DFT results

When Ti₅C₂N₃ in R3̄m, rhombohedral is calculated with DFT-PBEsol, the N(E) within ~0.2 eV of E_F is 0.285 states/eV per atom.
When VSnS₄ in P3̄m1, trigonal (-0.5% uniaxial deformation along [11̄00]) is calculated with optB88-vdW (remark: doubtful), the N(E) within ~0.2 eV of E_F is 0.311 states/eV per atom and the spin polarisation of the electronic states near the Fermi level is 90.41 %.
We ran PW91 on YTe in P63/mmc and found that its N(E) within ~0.2 eV of E_F is 0.748 states/eV per atom and its average band velocity magnitude at E_F is 3.614 10⁵ m/s.
When In₂GaSb₃ in P3m1, trigonal (+3% (101̄0) biaxial strain) is calculated with DFT-PBEsol, the N(E) within ~0.2 eV of E_F is 0.041 states/eV per atom, the energy relative to the unstrained structure is 14.62 meV atom⁻¹ and the average in-plane normal stress (+ tensile, − compressive) is 2.336 GPa.
We ran DFT (LDA) on Hf₄Al₂CN in P3̄m1, trigonal (+1% (0001) biaxial strain) and found that its N(E) within ~0.2 eV of E_F is 0.350 states/eV per atom, its energy relative to the unstrained structure is 2.773 meV atom⁻¹ and its average in-plane normal stress (+ tensile, − compressive) is 2.931 GPa.
We ran DFT (LDA) on Ca2SnPBr3 in P4/mmm and found that its N(E) within ~0.2 eV of E_F is 0.118 states/eV per atom.
When Ge₂Nb₃C₃Sn₂ in R3m, rhombohedral is calculated with optB88-vdW, the N(E) within ~0.2 eV of E_F is 0.685 states/eV per atom.
When L21 FeCo₂Si (-0.5% (001) biaxial strain) is calculated with DFT-PBEsol (remark: doubtful), the N(E) within ~0.2 eV of E_F is 0.882 states/eV per atom and the spin polarisation of the electronic states near the Fermi level is -57.68 %.